Calculated properties

1. FeIr₃Sn₄ [R3, rhombohedral], +0.8% equibiaxial strain in (0001): DFT-PBEsol (remark: not the ground state) lattice constant a 7.326 Å, lattice constant c 8.756 Å, density 13.55 g/cm³, mean distance to the nearest neighbour 2.663 Å, shortest distance from Ir to its first shell of neighbours 2.665 Å, longest distance from Ir to its first shell of neighbours 3.262 Å
2. LuYO₃ [P3m1, trigonal], under an applied pressure of 10 GPa: DFT-PBEsol lattice constant a 3.540 Å, lattice constant c 5.529 Å, density 8.632 g/cm³, mean distance to the nearest neighbour 2.191 Å, mean distance from the Lu site to its 7 nearest neighbours 2.267 Å
3. ordered In₀.₅Ga₀.₅P₀.₅As₀.₅ [R3m, rhombohedral]: DFT-PBEsol lattice constant a 4.081 Å, lattice constant c 20.00 Å, density 5.017 g/cm³, mean distance to the nearest neighbour 2.427 Å
4. AgCuO [Cmme, orthorhombic], under uniaxial strain of -1% in the [001] direction: DFT-PBEsol lattice constant a 5.941 Å, density 7.110 g/cm³, mean distance to the nearest neighbour 1.908 Å, shortest distance from Cu to its first shell of neighbours 1.810 Å, longest distance from Cu to its first shell of neighbours 1.810 Å, mean transverse strain 0.333 %
5. NaAgB₂Se₄ [I422, tetragonal]: DFT-PBEsol lattice constant a 7.207 Å, lattice constant c 5.584 Å, density 5.364 g/cm³, mean distance to the nearest neighbour 2.256 Å
6. Si2GeSn [P-4m2], -1% biaxial strain in the (110) plane: DFT-r2SCAN lattice constant a 4.077 Å, lattice constant c 5.742 Å, density 4.307 g/cm³, mean distance to the nearest neighbour 2.464 Å, shortest distance from Sn to its first shell of neighbours 2.557 Å, longest distance from Sn to its first shell of neighbours 2.557 Å
7. CoV₂P₄O₁₄ [P-1, triclinic]: PBE+U lattice constant a 4.880 Å, lattice constant b 6.968 Å, lattice constant c 7.819 Å
8. InBNP [R3m, rhombohedral]: DFT-PBEsol lattice constant a 3.358 Å, lattice constant c 16.87 Å, density 5.159 g/cm³, mean distance to the nearest neighbour 1.809 Å